Computed values

The (10-10) surface of hexagonal diamond Si (P63/mmc) was studied in r²SCAN+rVV10, where its electron affinity χ from a semilocal functional equals 4.19 eV and its VBM depth below vacuum (semi-local functional) equals 4.75 eV. When Si (Fd-3m) is measured, the ionisation energy is 5.1 eV (photothreshold). When Si (diamond, Fd-3m) is measured, the electron affinity is 4.04 eV.
Within r²SCAN+rVV10, the (100) facet of orthorhombic perovskite LaScO3 is found to have an electron affinity χ from a semilocal functional of 1.77 eV and a VBM depth below vacuum (semi-local functional) of 6.28 eV.
The (001) facet of orthorhombic ZrNF (Pmmn, #59) was studied in r²SCAN+rVV10, where its electron affinity χ from a semilocal functional equals 3.47 eV and its VBM depth below vacuum (semi-local functional) equals 5.83 eV.
Within r²SCAN+rVV10, the (100) facet of tetragonal PbTeO3 is found to have an electron affinity χ from a semilocal functional of 2.75 eV and a VBM depth below vacuum (semi-local functional) of 5.82 eV.
The (010) facet of orthorhombic SiTe (Cmc21, #36) was studied in r²SCAN+rVV10, where its electron affinity χ from a semilocal functional equals 4.02 eV and its VBM depth below vacuum (semi-local functional) equals 4.68 eV.
The (110) surface of BaSrNiWO6 (F-43m) was studied in r²SCAN+U+rVV10 (remark: about 1.0 eV less on a face of like energy), where its electron affinity χ from a semilocal functional equals 2.87 eV and its VBM depth below vacuum (semi-local functional) equals 6.49 eV.
Within r²SCAN+rVV10, the (11-23) facet of rhombohedral Th3AsN3 (R-3, #148) is found to have an electron affinity χ from a semilocal functional of 3.86 eV and a VBM depth below vacuum (semi-local functional) of 4.34 eV.
The (110) facet of orthorhombic HgCd2Se2S (Cmc21, #36) was studied in r²SCAN+rVV10, where its electron affinity χ from a semilocal functional equals 5.16 eV and its VBM depth below vacuum (semi-local functional) equals 5.82 eV.
The (110) facet of monoclinic Ag2Al2Se3S (C2, #5) was studied in r²SCAN+rVV10 (remark: from the mean of two faces 0.3 eV apart), where its electron affinity χ from a semilocal functional equals 3.94 eV and its VBM depth below vacuum (semi-local functional) equals 5.98 eV.
Within r²SCAN+rVV10, the (102) facet of tetragonal PrCdAsO (P4/nmm, #129) (remark: 4f levels left out) is found to have an electron affinity χ from a semilocal functional of 2.58 eV and a VBM depth below vacuum (semi-local functional) of 4.15 eV.
The (010) facet of monoclinic Ga2Se3 was studied in r²SCAN+rVV10, where its electron affinity χ from a semilocal functional equals 4.13 eV and its VBM depth below vacuum (semi-local functional) equals 5.57 eV.
Within r²SCAN+rVV10, the (001) surface of LaAsO4 (I41/a) is found to have an electron affinity χ from a semilocal functional of 2.48 eV and a VBM depth below vacuum (semi-local functional) of 7.46 eV.
Within r²SCAN+rVV10, the (010) facet of triclinic Rb2USi4O12 (P-1, #2) is found to have an electron affinity χ from a semilocal functional of 3.53 eV and a VBM depth below vacuum (semi-local functional) of 6.39 eV.
Within r²SCAN+rVV10, the (120) surface of Gd2WO6 (P212121) is found to have an electron affinity χ from a semilocal functional of 3.25 eV and a VBM depth below vacuum (semi-local functional) of 7.04 eV.
The (110) facet of chalcopyrite BeSiAs2 was studied in r²SCAN+rVV10, where its electron affinity χ from a semilocal functional equals 4.10 eV and its VBM depth below vacuum (semi-local functional) equals 5.37 eV.
Within r²SCAN+rVV10, the (11-1) facet of monoclinic Ag2Ga2TeSe3 (C2, #5) is found to have an electron affinity χ from a semilocal functional of 4.57 eV and a VBM depth below vacuum (semi-local functional) of 5.47 eV.